Ir(cyclo[C(CH2CH2)CHCHCHCH])(cod) adsorbed on Ir(100), cod: 1,5-cyclooctadiene / rev-vdW-DF2 (remark: this method missed its lab check; an adsorbate's ring lies on the surface, and has nearly left its metal) / formation energy referenced to solid Ir and gas-phase CH4 and H2: 10.86 eV